First-principles data

compound	method	remark	desorption rate constant at 200 °C, log10(k/s⁻¹)	desorption rate constant at 300 °C, log10(k/s⁻¹)	desorption rate constant at 400 °C, log10(k/s⁻¹)
HCHO adsorbed on Al/Ni-terminated NiAl(110)	detailed balance with unit sticking on rev-vdW-DF2	this method missed its lab check on binding energies	5.3	7.3	8.8